DFT results

| crystal | space group | system | functional | remark | result |
|---|---|---|---|---|---|
| HgCdSn2Se4 | C2/m | - | r2SCAN meta-GGA | - | volume 26.0 Å³/atom |
| CdP₂ | I4₁22, #98 | - | DFT (PBEsol) | - | elastic constant C33 115.6 GPa; elastic constant C44 42.05 GPa; Poisson's ratio (Hill average) 0.282 |
| CdMg₂O₄Zn | I4̄2m, #121 | - | rev-vdW-DF2 | - | hole mass (harmonic mean over directions) 0.713 m_e |
| CdMgS₅Zn₃ | R3m, #160 | +1% strain applied along the [11̄00] axis | r2SCAN meta-GGA | - | volume 21.4 Å³/atom |
| CrV₅ | P4/mmm, #123 | - | HISS | - | lowest optical phonon at the zone centre (negative if imaginary) -147.0 cm⁻¹ |
| AlO₃Si | P3̄1m, #162 | - | SevenNet-0 (machine-learned potential) | without LO-TO splitting | highest zone-center phonon frequency 824 cm-1 |
| NbSe₄Zr | P2/m, #10 | - | HSE06+D3(BJ) | - | calculated band gap 0.00 eV |
| C₃Cd₂ | C2/m, #12 | in the Mg₂C₃ lattice | DFT (PBEsol) | - | lowest optical phonon at the zone centre (negative if imaginary) 96.09 cm⁻¹ |
| MoRh₂Zn | P4/mmm, #123 | - | vdW-DF-cx | - | density of states within about 0.2 eV of the Fermi level 0.616 states/eV per atom; mean Fermi velocity 5.337 10⁵ m/s |
| Heusler Fe₂SnTi | Fm3̄m, #225 | +1.8% shear, axes [001] and [110] | MACE-MPA-0 (machine-learned potential) | without LO-TO splitting | highest zone-center phonon frequency 249 cm-1 |
| As₄GeHgMgSi | I4̄, #82 | - | optPBE-vdW | - | highest zone-centre vibration of the computed cell 355.4 cm⁻¹; energy of mixing from MgHgSi2As4 and MgHgGe2As4 in the I-4 structure -0.671 meV/atom |
| Br₃In₂K | Immm, #71 | - | PET-OMat-S (machine-learned potential) | - | volume 37.7 Å³/atom |